Calculated properties

With optB88-vdW//rev-vdW-DF2, we obtain for SiH₃Cl(a) → SiH₂Cl(a) + H(a) on Si-terminated t-WSi₂(112) predosed to a coverage of 16.9 F atoms/nm² (1.24 nm² surface supercell) (remark: the same calculation in rev-vdW-DF2 missed its lab check on clean surfaces' barriers; the layer has a lower arrangement that the search missed; the barrier may be too high, as the path starts above the reactants' lowest state; the surface itself rearranges; the layer rearranges into a higher form than its reference, and a lower one may exist; may include a further rebuilding of the surface; the clean surface's value is doubtful) a change in apparent activation energy relative to the clean surface, both measured from the gas phase of 2.03 eV.

Calculations on the reaction Mo(PhEt)2* → Mo(PhEt)* + PhEt* on Mo(110) precovered with 1.1 PhEt per nm² (1.75 nm² cell, PhEt: ethylbenzene) with RPBE//rev-vdW-DF2 (remark: the clean surface's value is doubtful; only an estimate, as no saddle converged) yield a change in apparent activation energy relative to the clean surface, both measured from the gas phase of 0.81 eV.

With optB88-vdW//rev-vdW-DF2, we obtain for the reaction chd* → cyclo[CH2CHCHCHCHCH]* + H* on Ru(0001) precovered with 1.3 hfac per nm² (1.59 nm² cell, chd: 1,3-cyclohexadiene, hfac: hexafluoroacetylacetonate) (remark: the same calculation in rev-vdW-DF2 missed its lab check on clean surfaces' barriers; the clean surface's cell may differ in width) a change in apparent activation energy relative to the clean surface, both measured from the gas phase of -0.35 eV.

With rev-vdW-DF2, we obtain for the reaction AlCl3* → AlCl2* + Cl* on Al-terminated θ-CuAl2(001) precovered with 2.2 acac per nm² (1.83 nm² cell, acac: acetylacetonate) (remark: this method missed its lab check on clean surfaces' barriers; the saddle has no imaginary mode on a rigid slab; the surface itself rearranges; counts from the reactant's rearranged layer; the top may be too high, as its layer is in a higher form than the reactant's; the clean surface's cell may differ in width) a change in apparent activation energy relative to the clean surface, both measured from the gas phase of 0.16 eV.

With rev-vdW-DF2, we obtain for CH₃CH₂OH(a) → CH₃CH₂O(a) + H(a) on Rh(111) precovered with 1.3 hexafluoroacetylacetonato ligands/nm² (1.57 nm² cell, hfac: hexafluoroacetylacetonate) (remark: this method missed its lab check on clean surfaces' barriers; the clean surface's cell may differ in width) a change in apparent activation energy relative to the clean surface, both measured from the gas phase of -0.14 eV.

With rev-vdW-DF2, we obtain for the reaction AlH3(N(CH3)3)* → AlH2(N(CH3)3)* + H* on Ir(111) precovered with 2.5 Me-amd per nm² (1.61 nm² cell, Me-amd: N,N'-dimethylacetamidinate) (remark: this method missed its lab check on clean surfaces' barriers; the clean surface's cell may differ in width) a change in apparent activation energy relative to the clean surface, both measured from the gas phase of 1.26 eV.

With RPBE//rev-vdW-DF2, we obtain for the reaction Si3H8* → SiH3SiH2* + SiH3* on Ru/Si-terminated CsCl-type RuSi(110) precovered with 6.2 CO per nm² (0.97 nm² cell) (remark: the barrier may be too high, as the path starts above the reactants' lowest state; the saddle has no imaginary mode on a rigid slab; the surface itself rearranges; the clean surface was searched harder than the layer) a change in apparent activation energy relative to the clean surface, both measured from the gas phase of 2.82 eV.

With RPBE//rev-vdW-DF2, we obtain for the elementary step SiH₃N(CH₃)₂* → N(CH₃)₂* + SiH₃* on the Si-terminated C54-TiSi₂(111) slab bearing 1.7 C₆H₆ species per nm² (1.82 nm² surface supercell) (remark: the barrier may be too high, as the path starts above the reactants' lowest state; the clean surface's cell may differ in width; the clean surface's value is doubtful) a change in apparent activation energy relative to the clean surface, both measured from the gas phase of -0.01 eV.

Calculations on the reaction Si3H8* → SiH3SiH2* + SiH3* on Co/Si-terminated CoSi(100) precovered with 0.6 iPr-dad per nm² (1.56 nm² cell, iPr-dad: 1,4-diisopropyl-1,4-diazabutadiene) with r2SCAN+rVV10//rev-vdW-DF2 (remark: the same calculation in rev-vdW-DF2 missed its lab check on clean surfaces' barriers; the slab's lower magnetic state isn't used; the clean surface's value is doubtful; the clean surface's cell may differ in width) yield a change in apparent activation energy relative to the clean surface, both measured from the gas phase of -0.07 eV.

Calculations on SiH₃CH₃* dissociation into SiH₂CH₃* and H* on Si-terminated NbSi₂(10-12) with 16.3 preadsorbed F atoms per nm² (1.53 nm² surface supercell) with r2SCAN+rVV10//rev-vdW-DF2 (remark: the same calculation in rev-vdW-DF2 missed its lab check on clean surfaces' barriers; the layer has a lower arrangement that the search missed; the surface itself rearranges; the layer rearranges into a higher form than its reference, and a lower one may exist; may include a further rebuilding of the surface; it binds differently on the clean surface) yield a change in apparent activation energy relative to the clean surface, both measured from the gas phase of 2.12 eV.

Calculations on the reaction Al(CH3)* → Al* + CH3* on Al-terminated γ-TiAl(110) precovered with 11.0 C per nm² (1.37 nm² cell) with RPBE//rev-vdW-DF2 (remark: the layer has a lower arrangement that the search missed; the saddle has no imaginary mode on a rigid slab; the surface itself rearranges; counts from the reactant's rearranged layer; may include a further rebuilding of the surface) yield a change in apparent activation energy relative to the clean surface, both measured from the gas phase of -0.66 eV.

Calculations on AlCl₃* dissociation to AlCl₂* and Cl* on the Al/Co-terminated CoAl(110) surface at a preadsorbed Al coverage of 14.3 nm⁻² (0.91 nm² surface supercell) with r2SCAN+rVV10//rev-vdW-DF2 (remark: the same calculation in rev-vdW-DF2 missed its lab check on clean surfaces' barriers; the slab's lower magnetic state isn't used; the clean surface's value is doubtful) yield a change in apparent activation energy relative to the clean surface, both measured from the gas phase of -0.28 eV.